Computed values

Q: What does DFT (LDA) give for Ag6InSn in Pmm2 (+1.5% biaxial strain in the (100) plane)?
A: The DOS near E<sub>F</sub> (about ±0.2 eV) is 0.311 states/eV per atom, the strain energy per atom is 3.841 meV per atom and the avg. in-plane stress (+ = tension) is 2.171 GPa.

Q: What does WC give for ordered Sn<sub>0.5</sub>Ge<sub>0.5</sub> in Pmna, no. 53?
A: The DOS near E<sub>F</sub> (about ±0.2 eV) is 0.106 states/eV per atom.